{"formula": "K2LiOCl", "sg": "#123", "xc": "MS0", "CBM effective mass [mₑ]": 0.48}
{"formula": "BeHg2Zn2Te5", "sg": "#160", "xc": "MGGAC", "CBM effective mass [mₑ]": 0.14}
{"formula": "Ge7STe6", "sg": "R-3m", "xc": "optB88-vdW", "remark": "doubtful: the gap is so narrow that the bands may be inverted", "CBM effective mass [mₑ]": 0.03}
{"formula": "B5N2P2As", "sg": "Imm2", "xc": "mBJ", "CBM effective mass [mₑ]": 0.37}
{"formula": "LaY3O4F4", "sg": "#107", "xc": "DFT (PBEsol)", "CBM effective mass [mₑ]": 1.57}
{"formula": "KCs2P", "sg": "#225", "xc": "DFT (PBEsol)", "CBM effective mass [mₑ]": 0.19}
{"formula": "NaIrS2", "sg": "#164", "xc": "GAM", "CBM effective mass [mₑ]": 0.42}
{"formula": "BaPbGe2O6", "sg": "#225", "xc": "HSE12", "CBM effective mass [mₑ]": 0.18}
{"formula": "MgPb2SSe2", "sg": "#164", "xc": "optB88-vdW", "CBM effective mass [mₑ]": 0.27}
{"formula": "MgY2HfO6", "sg": "#148", "xc": "r2SCAN meta-GGA", "CBM effective mass [mₑ]": 0.71}
{"formula": "K2Rb2SeSO6", "sg": "#156", "xc": "DFT (PBEsol)", "remark": "doubtful", "CBM effective mass [mₑ]": 2.55}
{"formula": "CdPb3S3Se", "sg": "R3m", "xc": "DFT (PBEsol)", "CBM effective mass [mₑ]": 0.23}